1. bixbyite In2O3, Mg–Al complex (Mg_In–Al_In), charge 0, spin 1/2, on the In site with 6 O at a mean 2.18 Å and the In site with 6 O at a mean 2.19 Å, about C1 symmetry, nucleus: In with 6 O at 2.12 to 2.26 Å, 2.26 Å from the atom with the most spin: r2SCAN on HSE06 geometries (remark: a lower, rearranged state exists; the isotropic part lacks core polarization) isotropic ¹¹⁵In hyperfine coupling a -108 MHz, axial ¹¹⁵In hyperfine coupling b (A∥ = a + 2b) -2.79 MHz